Relaxed structures from a DFT study of Tc on Zn's site in ZnO (P63mc)

They can include metastable forms and reference structures, such as a clean host or a free molecule. Learned potentials proposed many of the starting structures, and made any amorphous part.

A periodic cell (O70TcZn69, charge +1, net moment 4 μB), relaxed in HSE06:
140
Lattice="0 11.2078 -5.2115 8.0885 -8.4059 -5.2115 -8.0885 -8.4059 -5.2115" pbc="T T T"
O -0.001 -9.362 -13.658
O -0.001 -3.743 -13.66
Zn -0.003 -7.48 -13.433
Zn 1.616 -4.651 -13.02
Zn -1.626 -4.64 -13.033
Zn -3.247 -1.881 -13.03
Zn 0.005 -1.871 -13.032
Zn 3.261 -1.902 -13.019
O 0.001 -13.071 -11.057
O -1.626 -10.287 -11.057
O 1.637 -10.287 -11.065
O -1.624 -4.643 -11.057
O -3.236 -1.857 -11.056
O 0.002 -1.866 -11.054
O -4.846 0.935 -11.059
O -3.248 -7.471 -11.047
O 3.218 -7.475 -11.048
O 1.605 -4.675 -11.047
O 3.236 -1.876 -11.045
O -1.627 0.921 -11.039
O 1.637 0.917 -11.021
O 4.853 0.925 -11.047
Zn -6.431 1.896 -10.459
Zn 0.003 1.858 -10.481
Zn 6.435 1.894 -10.454
Zn -0.003 -14.934 -10.425
Zn -1.631 -12.168 -10.432
Zn 1.631 -12.166 -10.428
Zn 0.009 -9.481 -10.408
Zn -1.734 -6.455 -10.402
Zn 1.683 -6.495 -10.36
Zn -3.259 -3.714 -10.426
Zn -0.002 -3.724 -10.411
Zn 3.239 -3.739 -10.42
Zn 1.62 -0.954 -10.403
Zn -4.856 -0.934 -10.437
Zn -1.615 -0.947 -10.411
Zn 4.854 -0.946 -10.427
Zn -3.232 1.862 -10.414
Zn 3.243 1.86 -10.403
O -0.054 -7.502 -10.226
O -1.627 -12.18 -8.458
O 1.647 -12.201 -8.455
O -4.884 -6.527 -8.464
O 4.883 -6.538 -8.459
O -6.477 -3.737 -8.458
O -3.27 -3.676 -8.452
O 6.471 -3.74 -8.455
O -4.869 -0.913 -8.457
O -0.001 1.885 -8.503
O -1.607 4.66 -8.504
O 1.594 4.659 -8.524
O 0.068 -9.571 -8.384
O -3.216 -9.332 -8.439
O 3.261 -9.347 -8.438
O 1.754 -6.452 -8.378
O -1.781 -6.361 -8.377
O 0.007 -3.706 -8.437
O 3.254 -3.702 -8.446
O -1.614 -0.926 -8.438
O 1.623 -0.926 -8.432
O 4.864 -0.923 -8.447
O -6.466 1.877 -8.437
O -3.235 1.863 -8.441
O 3.233 1.869 -8.433
O 6.458 1.879 -8.429
O -4.846 4.647 -8.444
O 4.839 4.663 -8.45
Tc -0.126 -7.547 -8.132
Zn 1.625 6.514 -7.85
Zn 1.734 -10.373 -7.767
Zn -4.847 -10.278 -7.829
Zn -1.655 -10.342 -7.789
Zn 4.88 -10.285 -7.816
Zn -3.31 -7.474 -7.792
Zn 3.297 -7.486 -7.795
Zn -4.853 -4.664 -7.829
Zn 4.848 -4.674 -7.832
Zn 1.635 -4.6 -7.786
Zn -1.643 -4.515 -7.762
Zn -6.45 -1.884 -7.83
Zn 6.452 -1.888 -7.825
Zn -3.248 -1.821 -7.809
Zn 0.006 -1.839 -7.797
Zn 3.243 -1.847 -7.806
Zn -4.842 0.938 -7.811
Zn -1.602 0.945 -7.833
Zn 1.601 0.946 -7.833
Zn 4.833 0.93 -7.812
Zn -3.216 3.732 -7.834
Zn -0.002 3.736 -7.837
Zn 3.209 3.744 -7.844
Zn -1.616 6.517 -7.84
O -0.043 -7.497 -6.081
O -4.839 -4.672 -5.851
O 4.839 -4.673 -5.853
O -1.618 0.933 -5.853
O 1.602 0.934 -5.853
O -3.242 3.729 -5.854
O -0.004 3.735 -5.864
O 3.232 3.74 -5.862
O -1.626 6.518 -5.854
O 1.627 6.521 -5.862
O -6.473 -7.457 -5.843
O -3.249 -7.481 -5.829
O 3.233 -7.489 -5.825
O 6.465 -7.459 -5.838
O 1.603 -4.657 -5.814
O -1.612 -4.64 -5.802
O -3.232 -1.854 -5.83
O 0.003 -1.858 -5.822
O 3.237 -1.859 -5.826
O 0.002 9.338 -5.762
Zn 1.589 -6.551 -5.304
Zn -1.625 -6.53 -5.273
Zn 0.001 7.416 -5.265
Zn -4.855 -6.528 -5.205
Zn 4.839 -6.53 -5.212
Zn -3.246 -3.72 -5.198
Zn 0.004 -3.711 -5.172
Zn 3.235 -3.732 -5.211
Zn -4.849 -0.934 -5.2
Zn -1.612 -0.925 -5.198
Zn 1.618 -0.924 -5.2
Zn 4.855 -0.934 -5.206
Zn -3.23 1.863 -5.223
Zn -0.009 1.871 -5.22
Zn 3.205 1.876 -5.23
Zn -1.624 4.651 -5.219
Zn 1.613 4.657 -5.222
O -3.232 -3.743 -3.224
O 0.004 -3.727 -3.194
O 3.237 -3.736 -3.235
O -1.596 -0.935 -3.212
O 1.619 -0.932 -3.213
O -0.001 1.877 -3.245
Zn 0.012 -1.866 -2.566
Zn -1.603 0.941 -2.61
Zn 1.602 0.944 -2.613
Zn -0.002 3.738 -2.612

A periodic cell (O70TcZn69, charge +2, net moment 1 μB), relaxed in HSE06:
140
Lattice="0 11.2078 -5.2115 8.0885 -8.4059 -5.2115 -8.0885 -8.4059 -5.2115" pbc="T T T"
O 0.01 -9.342 -13.646
O -0.004 -3.733 -13.627
Zn 0.028 -7.46 -13.081
Zn 1.62 -4.695 -13.077
Zn -1.625 -4.666 -13.003
Zn -3.214 -1.883 -13.038
Zn 0.011 -1.86 -12.991
Zn 3.226 -1.86 -12.992
O 0.009 -13.077 -11.051
O 0.019 -7.466 -11.104
O 3.22 -7.466 -11.099
O 1.62 -4.692 -11.1
O -3.226 -1.869 -11.057
O -1.612 0.926 -11.056
O 4.86 0.93 -11.053
O -1.606 -10.271 -11.04
O 1.619 -10.278 -11.038
O -3.232 -7.467 -11.041
O -1.613 -4.673 -11.038
O 0.012 -1.869 -11.014
O 3.228 -1.869 -11.015
O -4.833 0.918 -10.955
O 1.623 0.92 -11.032
Tc -6.412 1.842 -10.777
Zn -0.082 -14.884 -10.36
Zn -1.612 -12.134 -10.419
Zn 1.616 -12.133 -10.399
Zn 0.013 -9.322 -10.43
Zn -1.592 -6.546 -10.437
Zn 1.618 -6.541 -10.422
Zn 0.018 -3.753 -10.436
Zn 3.22 -3.752 -10.432
Zn -3.221 -3.747 -10.418
Zn -4.837 -1.072 -10.362
Zn -1.609 -0.94 -10.415
Zn 1.621 -0.934 -10.373
Zn 4.849 -0.936 -10.415
Zn -3.111 1.92 -10.364
Zn 0.015 1.867 -10.427
Zn 3.234 1.868 -10.427
Zn 6.387 1.908 -10.371
O -6.466 1.87 -8.687
O -1.613 -6.544 -8.455
O 1.617 -6.54 -8.453
O 4.847 -6.543 -8.454
O -6.473 -3.734 -8.454
O 0.002 -3.749 -8.45
O -1.627 4.668 -8.456
O 4.859 4.666 -8.453
O -1.608 -12.146 -8.439
O 1.618 -12.144 -8.427
O -3.223 -9.336 -8.439
O 0.01 -9.335 -8.45
O 3.229 -9.335 -8.448
O -4.847 -6.53 -8.442
O -3.235 -3.728 -8.443
O 3.232 -3.748 -8.446
O 6.469 -3.726 -8.443
O -4.86 -0.939 -8.427
O -1.631 -0.93 -8.437
O 1.619 -0.931 -8.356
O 4.865 -0.929 -8.435
O -3.236 1.874 -8.428
O -0.012 1.872 -8.445
O 3.247 1.874 -8.444
O 6.475 1.874 -8.426
O -4.85 4.674 -8.425
O 1.615 4.666 -8.447
Zn -4.782 -10.318 -7.927
Zn -0.038 -1.896 -7.85
Zn -4.872 0.944 -7.858
Zn -1.587 -10.279 -7.828
Zn 1.62 -10.274 -7.809
Zn 4.829 -10.277 -7.825
Zn -3.223 -7.461 -7.826
Zn 0.005 -7.472 -7.819
Zn 3.23 -7.471 -7.819
Zn -1.621 -4.678 -7.83
Zn 1.616 -4.681 -7.819
Zn 4.857 -4.677 -7.829
Zn -4.851 -4.647 -7.82
Zn -6.474 -1.881 -7.789
Zn -3.236 -1.87 -7.794
Zn 3.275 -1.895 -7.845
Zn 6.477 -1.866 -7.802
Zn -1.616 0.931 -7.8
Zn 4.856 0.935 -7.804
Zn 1.619 0.985 -7.844
Zn -3.231 3.744 -7.791
Zn -0.009 3.744 -7.826
Zn 3.239 3.745 -7.823
Zn -1.637 6.526 -7.825
Zn 1.613 6.522 -7.828
O -6.492 -7.478 -5.764
O -3.256 -7.476 -5.842
O -0.009 -7.477 -5.84
O 3.235 -7.476 -5.84
O 6.478 -7.474 -5.839
O -4.866 -4.672 -5.842
O -1.634 -4.67 -5.846
O 1.614 -4.677 -5.838
O 4.867 -4.671 -5.845
O -3.244 -1.866 -5.825
O -0.017 -1.877 -5.819
O 3.251 -1.877 -5.808
O -1.623 0.935 -5.829
O 1.616 0.958 -5.815
O -3.238 3.737 -5.827
O -0.009 3.749 -5.845
O 3.238 3.751 -5.842
O -1.619 6.548 -5.845
O 1.614 6.553 -5.845
O 0.002 9.36 -5.767
Zn 1.615 -0.93 -5.608
Zn 1.614 -6.551 -5.216
Zn -4.793 -6.48 -5.158
Zn -1.612 -6.53 -5.22
Zn 4.84 -6.534 -5.218
Zn -0.01 -3.767 -5.223
Zn 3.24 -3.774 -5.229
Zn -3.244 -3.73 -5.205
Zn -4.863 -0.918 -5.215
Zn -1.644 -0.923 -5.21
Zn 4.885 -0.919 -5.218
Zn -3.257 1.864 -5.222
Zn -0.029 1.893 -5.216
Zn 3.26 1.893 -5.216
Zn -1.629 4.672 -5.207
Zn 1.611 4.658 -5.218
Zn -0.015 7.394 -5.167
O 3.237 -3.752 -3.236
O -3.246 -3.739 -3.227
O -0.004 -3.745 -3.235
O -1.626 -0.93 -3.227
O -0.011 1.876 -3.232
Zn -0.077 -1.913 -2.651
Zn 1.614 1.026 -2.655
Zn -1.634 0.943 -2.61
Zn -0.006 3.757 -2.607
O 1.629 -0.937 -2.508

A periodic cell (O70TcZn69, charge +3, net moment 2 μB), relaxed in HSE06:
140
Lattice="0 11.2078 -5.2115 8.0885 -8.4059 -5.2115 -8.0885 -8.4059 -5.2115" pbc="T T T"
O 0.014 -9.342 -13.646
O -0.005 -3.732 -13.634
Zn -0.007 -7.478 -13.063
Zn 1.618 -4.654 -13.06
Zn -1.629 -4.659 -12.995
Zn -3.213 -1.88 -13.045
Zn 0.009 -1.85 -12.982
Zn 3.226 -1.849 -12.982
O 0.014 -13.071 -11.06
O 0.023 -7.462 -11.109
O 3.213 -7.462 -11.108
O 1.618 -4.695 -11.105
O -3.229 -1.86 -11.064
O -1.623 0.925 -11.061
O 4.858 0.925 -11.061
O -1.604 -10.264 -11.039
O 1.618 -10.276 -11.038
O -3.225 -7.466 -11.041
O -1.609 -4.67 -11.038
O 0.012 -1.869 -11.008
O 3.224 -1.869 -11.008
O 1.618 0.914 -11.03
O -4.9 0.961 -10.92
Tc -6.471 1.871 -10.736
Zn -1.612 -12.124 -10.421
Zn 1.618 -12.127 -10.394
Zn 0.015 -9.32 -10.424
Zn -1.589 -6.54 -10.433
Zn 1.618 -6.539 -10.415
Zn 0.018 -3.752 -10.428
Zn 3.218 -3.752 -10.428
Zn -3.217 -3.742 -10.42
Zn -4.838 -1.091 -10.361
Zn -1.61 -0.939 -10.415
Zn 1.618 -0.935 -10.358
Zn 4.845 -0.939 -10.415
Zn -3.094 1.934 -10.36
Zn 0.012 1.864 -10.431
Zn 3.224 1.864 -10.432
Zn 6.329 1.935 -10.36
Zn -0.127 -14.846 -10.349
O -6.47 1.872 -8.756
O -1.609 -6.542 -8.456
O 1.618 -6.539 -8.454
O 4.845 -6.542 -8.456
O -6.471 -3.735 -8.462
O -1.628 4.67 -8.459
O 4.863 4.67 -8.459
O -1.606 -12.146 -8.443
O 1.618 -12.146 -8.426
O -3.234 -9.334 -8.434
O 0.008 -9.334 -8.448
O 3.228 -9.334 -8.448
O -4.846 -6.537 -8.44
O 0.003 -3.75 -8.447
O 3.232 -3.75 -8.447
O -3.236 -3.726 -8.446
O 6.471 -3.726 -8.446
O -4.866 -0.936 -8.435
O -1.637 -0.926 -8.438
O 4.873 -0.926 -8.438
O -3.242 1.879 -8.433
O -0.017 1.875 -8.449
O 3.253 1.875 -8.449
O 6.478 1.879 -8.433
O -4.848 4.675 -8.422
O 1.618 4.662 -8.45
O 1.618 -0.929 -8.331
Zn -4.784 -10.316 -7.937
Zn -0.051 -1.9 -7.855
Zn 3.286 -1.9 -7.854
Zn -4.846 0.928 -7.851
Zn 1.618 1 -7.852
Zn -1.588 -10.279 -7.833
Zn 1.618 -10.274 -7.807
Zn 4.824 -10.279 -7.833
Zn -3.211 -7.458 -7.829
Zn 0.008 -7.471 -7.818
Zn 3.227 -7.471 -7.819
Zn -1.622 -4.677 -7.83
Zn 1.618 -4.682 -7.815
Zn 4.857 -4.677 -7.83
Zn -4.85 -4.645 -7.827
Zn -6.471 -1.889 -7.782
Zn -3.238 -1.872 -7.795
Zn 6.473 -1.872 -7.795
Zn -1.616 0.933 -7.801
Zn 4.851 0.933 -7.801
Zn -3.224 3.747 -7.784
Zn -0.009 3.745 -7.829
Zn 3.244 3.745 -7.829
Zn -1.64 6.526 -7.833
Zn 1.618 6.512 -7.836
O -1.624 6.546 -5.853
O 1.618 6.549 -5.852
O -3.249 -7.474 -5.845
O -0.005 -7.481 -5.842
O 3.24 -7.48 -5.842
O 6.484 -7.474 -5.845
O -4.867 -4.665 -5.848
O -1.636 -4.668 -5.846
O 1.618 -4.679 -5.834
O 4.871 -4.668 -5.846
O -3.249 -1.858 -5.827
O -0.021 -1.877 -5.812
O 3.257 -1.877 -5.812
O -1.629 0.94 -5.83
O 1.618 0.967 -5.812
O -3.244 3.736 -5.827
O -0.011 3.752 -5.847
O 3.246 3.752 -5.847
O -6.471 -7.522 -5.705
Zn 1.618 -0.928 -5.696
O 0.047 9.367 -5.707
Zn 1.618 -6.556 -5.218
Zn -1.595 -6.526 -5.222
Zn 4.83 -6.526 -5.222
Zn -0.007 -3.772 -5.234
Zn 3.242 -3.772 -5.234
Zn -3.241 -3.718 -5.21
Zn -4.868 -0.914 -5.212
Zn -1.649 -0.917 -5.219
Zn 4.885 -0.917 -5.219
Zn -3.264 1.866 -5.221
Zn -0.034 1.896 -5.227
Zn 3.269 1.896 -5.226
Zn 1.618 4.644 -5.226
Zn -1.636 4.665 -5.209
Zn -4.726 -6.44 -5.138
Zn -0.015 7.315 -5.149
O -3.247 -3.74 -3.232
O 0.003 -3.741 -3.233
O 3.233 -3.742 -3.233
O -1.619 -0.928 -3.223
O -0.007 1.869 -3.229
Zn -0.069 -1.91 -2.725
Zn 1.618 1.018 -2.725
Zn -1.642 0.948 -2.618
Zn -0.003 3.761 -2.616
O 1.617 -0.932 -2.422

A periodic cell (O70TcZn69, charge +2, net moment 1 μB), relaxed in HSE06:
140
Lattice="0 11.2078 -5.2115 8.0885 -8.4059 -5.2115 -8.0885 -8.4059 -5.2115" pbc="T T T"
O 0.009 -9.343 -13.638
O -0.005 -3.73 -13.629
Zn 0.026 -7.457 -13.082
Zn 1.618 -4.689 -13.068
Zn -1.626 -4.668 -13.004
Zn -3.219 -1.882 -13.037
Zn 0.009 -1.856 -12.987
Zn 3.227 -1.855 -12.987
O 0.008 -13.066 -11.053
O 0.017 -7.464 -11.105
O 3.218 -7.464 -11.105
O 1.618 -4.69 -11.097
O -3.235 -1.862 -11.057
O -1.624 0.928 -11.056
O 4.86 0.928 -11.056
O -1.61 -10.267 -11.039
O 1.618 -10.276 -11.038
O -3.229 -7.47 -11.044
O -1.615 -4.671 -11.039
O 0.009 -1.868 -11.012
O 3.227 -1.867 -11.012
O -4.871 0.92 -10.982
O 1.618 0.921 -11.032
Tc -6.47 1.933 -10.779
Zn -0.109 -14.858 -10.354
Zn -1.618 -12.127 -10.417
Zn 1.618 -12.128 -10.396
Zn 0.01 -9.32 -10.431
Zn -1.593 -6.544 -10.437
Zn 1.618 -6.542 -10.424
Zn 0.015 -3.752 -10.433
Zn 3.221 -3.752 -10.433
Zn -3.224 -3.737 -10.419
Zn -4.846 -1.032 -10.371
Zn -1.616 -0.938 -10.418
Zn 1.618 -0.932 -10.371
Zn 4.852 -0.938 -10.417
Zn -3.16 1.894 -10.381
Zn 0.004 1.864 -10.427
Zn 3.232 1.864 -10.427
Zn 6.396 1.894 -10.381
O -6.47 1.874 -8.688
O 0.007 -9.336 -8.451
O 3.229 -9.336 -8.451
O -1.613 -6.545 -8.456
O 1.618 -6.541 -8.455
O 4.848 -6.545 -8.456
O -6.471 -3.736 -8.453
O -1.626 4.667 -8.456
O 4.861 4.666 -8.456
O -1.609 -12.147 -8.439
O 1.618 -12.144 -8.426
O -3.228 -9.339 -8.439
O -4.841 -6.528 -8.443
O -3.233 -3.727 -8.444
O 0.002 -3.75 -8.449
O 3.233 -3.75 -8.449
O 6.468 -3.727 -8.444
O -4.862 -0.937 -8.427
O -1.631 -0.929 -8.439
O 1.618 -0.931 -8.354
O 4.866 -0.929 -8.439
O -3.239 1.874 -8.436
O -0.012 1.872 -8.443
O 3.247 1.872 -8.443
O 6.475 1.874 -8.436
O -4.848 4.676 -8.418
O 1.618 4.664 -8.45
Zn -4.778 -10.324 -7.868
Zn -0.04 -1.896 -7.851
Zn 3.276 -1.896 -7.85
Zn -4.878 0.948 -7.87
Zn -1.592 -10.277 -7.828
Zn 1.618 -10.272 -7.809
Zn 4.828 -10.277 -7.828
Zn -3.219 -7.467 -7.825
Zn 0.006 -7.473 -7.821
Zn 3.23 -7.473 -7.82
Zn -1.622 -4.679 -7.83
Zn 1.618 -4.682 -7.82
Zn 4.857 -4.679 -7.83
Zn -4.848 -4.644 -7.82
Zn -6.471 -1.881 -7.789
Zn -3.239 -1.866 -7.8
Zn 6.475 -1.867 -7.8
Zn -1.622 0.933 -7.808
Zn 4.857 0.933 -7.807
Zn 1.618 0.984 -7.841
Zn -3.227 3.738 -7.793
Zn -0.006 3.744 -7.826
Zn 3.242 3.744 -7.826
Zn -1.634 6.524 -7.826
Zn 1.618 6.52 -7.826
O -3.251 -7.482 -5.842
O -0.004 -7.48 -5.842
O 3.239 -7.48 -5.842
O 6.487 -7.482 -5.842
O -4.861 -4.66 -5.842
O -1.633 -4.675 -5.846
O 1.618 -4.679 -5.84
O 4.869 -4.675 -5.846
O -3.243 -1.861 -5.828
O -0.016 -1.88 -5.819
O 3.252 -1.88 -5.819
O -1.624 0.936 -5.833
O 1.618 0.956 -5.806
O -3.238 3.735 -5.828
O -0.006 3.749 -5.845
O 3.242 3.749 -5.845
O -1.618 6.544 -5.846
O 1.618 6.544 -5.845
O 0.019 9.327 -5.768
O -6.471 -7.446 -5.741
Zn 1.618 -0.935 -5.61
Zn 1.618 -6.552 -5.218
Zn -1.606 -6.538 -5.22
Zn 4.841 -6.538 -5.22
Zn -0.006 -3.771 -5.225
Zn 3.242 -3.772 -5.226
Zn -3.235 -3.721 -5.206
Zn -4.863 -0.914 -5.22
Zn -1.642 -0.922 -5.213
Zn 4.877 -0.922 -5.212
Zn -3.26 1.862 -5.225
Zn -0.033 1.895 -5.224
Zn 3.268 1.895 -5.223
Zn -1.63 4.67 -5.208
Zn 1.618 4.657 -5.219
Zn -0.007 7.375 -5.159
Zn -4.745 -6.452 -5.142
O -3.244 -3.741 -3.227
O -0.001 -3.749 -3.239
O 3.237 -3.75 -3.239
O -1.624 -0.933 -3.228
O -0.012 1.878 -3.232
Zn -0.074 -1.918 -2.655
Zn 1.618 1.018 -2.716
Zn -1.634 0.939 -2.614
Zn -0.005 3.761 -2.609
O 1.618 -0.922 -2.51

A periodic cell (O70TcZn69, charge +2, net moment 3 μB), relaxed in HSE06:
140
Lattice="0 11.2078 -5.2115 8.0885 -8.4059 -5.2115 -8.0885 -8.4059 -5.2115" pbc="T T T"
O -0.003 -9.359 -13.652
O -0.002 -3.738 -13.657
Zn -0.006 -7.473 -13.47
Zn -1.629 -4.638 -13.039
Zn 1.614 -4.649 -13.021
Zn -3.226 -1.858 -13.037
Zn 0.01 -1.87 -13.031
Zn 3.25 -1.888 -13.02
O 0.001 -13.067 -11.054
O 1.627 -10.264 -11.053
O -1.633 -4.637 -11.054
O 0.005 -1.867 -11.055
O -3.226 -1.841 -11.063
O -4.837 0.938 -11.062
O -1.607 0.945 -11.056
O -1.609 -10.261 -11.039
O -3.268 -7.479 -11.05
O 3.224 -7.482 -11.047
O 1.603 -4.686 -11.031
O 3.231 -1.875 -11.045
O 1.633 0.931 -11.028
O 4.854 0.919 -11.044
Zn -1.77 -6.448 -10.457
Zn -6.423 1.899 -10.461
Zn 0.012 1.882 -10.484
Zn 6.434 1.895 -10.457
Zn -0.006 -14.933 -10.427
Zn -1.624 -12.154 -10.438
Zn 1.624 -12.153 -10.432
Zn 0.016 -9.421 -10.441
Zn 1.685 -6.513 -10.438
Zn -3.271 -3.697 -10.439
Zn -0.007 -3.721 -10.42
Zn 3.245 -3.738 -10.431
Zn 4.856 -0.953 -10.425
Zn -4.854 -0.931 -10.439
Zn -1.607 -0.931 -10.42
Zn 1.619 -0.946 -10.407
Zn -3.227 1.859 -10.406
Zn 3.25 1.852 -10.391
O -0.07 -7.439 -10.234
O 1.633 -12.161 -8.454
O -1.598 -12.127 -8.457
O -4.893 -6.522 -8.468
O 4.86 -6.545 -8.46
O -6.482 -3.731 -8.453
O -3.268 -3.697 -8.46
O -4.862 -0.92 -8.457
O 0.003 1.887 -8.514
O -1.604 4.653 -8.501
O 1.595 4.655 -8.517
O 3.289 -9.374 -8.449
O -3.198 -9.326 -8.443
O 0.001 -3.764 -8.44
O 3.225 -3.761 -8.449
O 6.464 -3.739 -8.447
O -1.603 -0.938 -8.448
O 1.619 -0.945 -8.438
O 4.851 -0.946 -8.442
O -6.459 1.878 -8.431
O -3.226 1.86 -8.438
O 3.228 1.867 -8.428
O 6.447 1.879 -8.425
O -4.852 4.657 -8.433
O 4.843 4.681 -8.444
O 0.126 -9.348 -8.349
O 1.665 -6.641 -8.344
O -1.765 -6.44 -8.346
Tc -0.101 -7.424 -8.151
Zn -4.842 -10.285 -7.831
Zn -1.631 -10.305 -7.794
Zn 1.751 -10.349 -7.765
Zn 4.908 -10.308 -7.812
Zn 3.351 -7.552 -7.769
Zn -3.385 -7.502 -7.763
Zn -4.867 -4.66 -7.825
Zn 4.856 -4.681 -7.824
Zn 1.625 -4.636 -7.786
Zn -1.666 -4.516 -7.752
Zn -6.451 -1.878 -7.83
Zn 0.007 -1.867 -7.806
Zn 3.232 -1.88 -7.816
Zn 6.454 -1.885 -7.82
Zn -3.239 -1.83 -7.82
Zn -4.832 0.931 -7.821
Zn -1.592 0.935 -7.834
Zn 1.597 0.932 -7.836
Zn 4.823 0.913 -7.823
Zn -3.219 3.732 -7.832
Zn -0.001 3.731 -7.824
Zn 3.216 3.745 -7.841
Zn -1.608 6.51 -7.834
Zn 1.632 6.513 -7.842
O -0.055 -7.448 -6.133
O -1.615 0.923 -5.856
O 1.594 0.924 -5.858
O -3.24 3.726 -5.851
O -0.004 3.732 -5.856
O 3.229 3.741 -5.86
O -1.624 6.515 -5.851
O 1.631 6.523 -5.859
O -6.475 -7.455 -5.844
O -3.26 -7.479 -5.819
O 3.236 -7.492 -5.819
O 6.461 -7.458 -5.841
O -4.846 -4.665 -5.847
O 1.605 -4.682 -5.835
O 4.848 -4.668 -5.848
O -1.615 -4.647 -5.809
O -3.22 -1.865 -5.842
O 0.007 -1.879 -5.834
O 3.234 -1.875 -5.835
O 0.006 9.339 -5.754
Zn 1.601 -6.557 -5.276
Zn -1.647 -6.523 -5.254
Zn 0.003 7.413 -5.263
Zn -4.869 -6.519 -5.192
Zn 4.846 -6.525 -5.204
Zn -3.248 -3.722 -5.194
Zn 0.007 -3.724 -5.17
Zn 3.232 -3.742 -5.213
Zn -4.828 -0.947 -5.21
Zn -1.6 -0.936 -5.202
Zn 1.615 -0.934 -5.206
Zn 4.84 -0.942 -5.215
Zn -3.218 1.861 -5.23
Zn -0.01 1.867 -5.221
Zn 3.185 1.878 -5.238
Zn -1.622 4.651 -5.214
Zn 1.61 4.659 -5.217
O -3.227 -3.758 -3.225
O 0.01 -3.732 -3.198
O 3.243 -3.738 -3.241
O -1.585 -0.939 -3.214
O 1.629 -0.933 -3.217
O -0.011 1.879 -3.245
Zn 0.023 -1.871 -2.563
Zn -1.605 0.936 -2.613
Zn 1.586 0.942 -2.614
Zn -0.004 3.739 -2.611

A periodic cell (O70TcZn69, charge +1, net moment 2 μB), relaxed in HSE06:
140
Lattice="0 11.2078 -5.2115 8.0885 -8.4059 -5.2115 -8.0885 -8.4059 -5.2115" pbc="T T T"
O 0.01 -9.342 -13.648
O -0.004 -3.734 -13.63
Zn 0.029 -7.46 -13.084
Zn 1.62 -4.697 -13.08
Zn -1.624 -4.667 -13.005
Zn -3.212 -1.885 -13.039
Zn 0.011 -1.862 -12.994
Zn 3.226 -1.862 -12.995
O 0.009 -13.076 -11.053
O 0.019 -7.465 -11.107
O 3.219 -7.465 -11.102
O 1.62 -4.692 -11.103
O -3.224 -1.869 -11.059
O -1.611 0.925 -11.059
O 4.858 0.929 -11.054
O -1.606 -10.27 -11.042
O 1.619 -10.277 -11.041
O -3.231 -7.466 -11.042
O -1.612 -4.672 -11.04
O 0.013 -1.869 -11.018
O 3.227 -1.87 -11.019
O -4.828 0.917 -10.958
O 1.622 0.92 -11.036
Tc -6.409 1.837 -10.782
Zn -0.081 -14.885 -10.364
Zn -1.613 -12.134 -10.421
Zn 1.616 -12.132 -10.401
Zn 0.013 -9.321 -10.432
Zn -1.591 -6.545 -10.438
Zn 1.618 -6.54 -10.423
Zn 0.019 -3.752 -10.436
Zn 3.218 -3.751 -10.431
Zn -3.221 -3.746 -10.419
Zn -4.836 -1.072 -10.364
Zn -1.607 -0.941 -10.416
Zn 1.621 -0.934 -10.374
Zn 4.846 -0.936 -10.415
Zn -3.109 1.92 -10.366
Zn 0.016 1.866 -10.427
Zn 3.232 1.867 -10.426
Zn 6.386 1.908 -10.373
O -6.466 1.869 -8.693
O 0.011 -9.335 -8.453
O 3.229 -9.335 -8.451
O -1.611 -6.545 -8.457
O 1.617 -6.541 -8.455
O 4.846 -6.542 -8.455
O -6.472 -3.735 -8.455
O 0.003 -3.749 -8.452
O -1.627 4.666 -8.456
O 4.859 4.664 -8.454
O -1.606 -12.148 -8.442
O 1.618 -12.145 -8.431
O -3.219 -9.337 -8.44
O -4.845 -6.53 -8.442
O -3.234 -3.729 -8.445
O 3.232 -3.747 -8.447
O 6.469 -3.727 -8.444
O -4.859 -0.939 -8.429
O -1.629 -0.931 -8.438
O 1.619 -0.932 -8.362
O 4.864 -0.93 -8.435
O -3.236 1.873 -8.429
O -0.011 1.871 -8.445
O 3.246 1.872 -8.444
O 6.475 1.873 -8.427
O -4.85 4.672 -8.429
O 1.616 4.664 -8.448
Zn -4.779 -10.319 -7.932
Zn -4.873 0.944 -7.86
Zn -1.585 -10.281 -7.83
Zn 1.621 -10.275 -7.811
Zn 4.828 -10.278 -7.825
Zn -3.221 -7.461 -7.827
Zn 0.006 -7.473 -7.82
Zn 3.23 -7.472 -7.819
Zn -1.62 -4.678 -7.831
Zn 1.617 -4.681 -7.819
Zn 4.857 -4.677 -7.83
Zn -4.85 -4.648 -7.822
Zn -6.473 -1.881 -7.792
Zn -3.234 -1.871 -7.796
Zn -0.034 -1.895 -7.846
Zn 3.271 -1.893 -7.84
Zn 6.476 -1.867 -7.803
Zn -1.615 0.93 -7.801
Zn 4.855 0.934 -7.805
Zn 1.619 0.979 -7.839
Zn -3.232 3.743 -7.793
Zn -0.008 3.742 -7.826
Zn 3.239 3.743 -7.824
Zn -1.638 6.525 -7.826
Zn 1.614 6.52 -7.828
O -6.493 -7.481 -5.768
O -3.256 -7.476 -5.844
O -0.009 -7.478 -5.842
O 3.234 -7.476 -5.841
O 6.477 -7.473 -5.84
O -4.867 -4.672 -5.844
O -1.635 -4.671 -5.848
O 1.613 -4.678 -5.839
O 4.866 -4.671 -5.846
O -3.246 -1.866 -5.827
O -0.017 -1.877 -5.817
O 3.249 -1.876 -5.805
O -1.625 0.936 -5.83
O 1.616 0.958 -5.812
O -3.24 3.738 -5.828
O -0.01 3.749 -5.846
O 3.238 3.752 -5.843
O -1.621 6.549 -5.846
O 1.613 6.555 -5.845
O 0.001 9.362 -5.771
Zn 1.614 -0.93 -5.576
Zn 1.613 -6.552 -5.216
Zn -4.795 -6.482 -5.162
Zn -1.612 -6.53 -5.22
Zn 4.839 -6.534 -5.219
Zn -0.01 -3.767 -5.223
Zn 3.239 -3.775 -5.229
Zn -3.244 -3.73 -5.207
Zn -4.863 -0.917 -5.217
Zn -1.645 -0.923 -5.211
Zn 4.885 -0.919 -5.219
Zn -3.258 1.865 -5.223
Zn -0.03 1.893 -5.217
Zn 3.259 1.893 -5.217
Zn -1.631 4.672 -5.208
Zn 1.611 4.659 -5.219
Zn -0.016 7.395 -5.17
O 3.239 -3.755 -3.236
O -3.246 -3.741 -3.229
O -0.004 -3.748 -3.235
O -1.628 -0.93 -3.228
O -0.012 1.876 -3.232
Zn -0.078 -1.913 -2.655
Zn 1.614 1.025 -2.658
Zn -1.635 0.942 -2.611
Zn -0.006 3.756 -2.608
O 1.63 -0.94 -2.515
